a-InGaZnO<sub>4</sub> with OH (reconstructed) + 1.7 HCl nm⁻², recoil ejection of GaCl from the surface, surface-normal impulse toward the vacuum on all of GaCl, linked to the slab by 3 Ga–O bonds, its Ga located 1.71 Å below the uppermost atom, 1.16 nm² cell at 0 K / r2SCAN (remark: a learned potential made the glass) / mean length of its Ga-O bonds to the surface before the kick 1.86 Å / d(Ga-Cl) within the group, prior to the kick 2.18 Å / total Bader charge of the group before recoil 1.24 e / q<sub>Bader</sub> of the kicked Ga (before the kick) 1.85 e / average net atomic charge (Bader) per O atom bonded to it before the recoil is applied -1.31 e